DFT results

| Compound | Case | Method | Final-state Si–N bond length (new bond) [Å] |
|---|---|---|---|
| β-Si3N4(0001) functionalized with 6.0 NH2 and 6.0 NH per square nanometer | reaction N-H* + SiHMe3 → N-SiMe3* + H2 (first ligand exchange), computational cell spanning 1.50 nm^2 | r2SCAN+rVV10 | 1.72 |